Q: What does ωB97M-V//r²SCAN+rVV10 give for the reaction AlBr2* + F* + SiBr4(g) → AlBr3* + SiFBr3(g) at a top Al atom (originally bonded to 3 F and 3 O) on α-Al2O3(0001) slab with a fluorinated surface holding 10.2 F per nm² (in a rebuilt form of the surface, 1.37 nm² cell) (remark: not checked against measurements; a state may be metastable; the starting site has a lower form; the surface has many rebuilt forms, and lower ones may exist)?
A: The reaction energy ΔE for taking up the ligand is -0.13 eV.

Q: What does RPBE//r²SCAN+rVV10 give for the reaction AlBr2* + F* + HBr(g) → AlBr3* + HF(g) at the added Al atom (originally bonded to 5 F) on (01-12) face of α-AlF3 after addition of one AlF3 formula unit (1.92 nm² cell) (remark: not checked against measurements; a state may be metastable)?
A: The reaction energy ΔE for taking up the ligand is 0.56 eV.

Task: estimate the ωB97M-V//r²SCAN+rVV10 result for the reaction Hf* + CO(g) → Hf(CO)* at a top Hf atom (originally bonded to already come out onto the surface, 6.3 Å from its site, and has 6 F) on fluorinated monoclinic HfO2(-111), with 18.3 F per nm² (in a rebuilt form of the surface, 1.31 nm² cell) (remark: not checked against measurements; a state may be metastable; the surface has many rebuilt forms, and lower ones may exist; the surface is metastable, as it has a lower form).
Answer: reaction energy ΔE for taking up the ligand -0.24 eV

Task: estimate the RPBE//r²SCAN+rVV10 result for the reaction Hf(OCH3)3* + F* + Si(CH3)3(OCH3)(g) → Hf(OCH3)4* + SiF(CH3)3(g) at a top Hf atom (originally bonded to 6 F) on HfF4 surface with (100) orientation (1.52 nm² cell) (remark: not checked against measurements; a state may be metastable).
Answer: reaction energy ΔE for taking up the ligand 0.25 eV